First-principles data

amorphous Co72B12P11Cr5 / DFT-r2SCAN (remark: a learned potential made the glass) / density (d) 8.006 g/cc / mean coordination number (MCN) 12.0 / average bond distance 2.436 Å / formation energy per atom -0.0367 eV/atom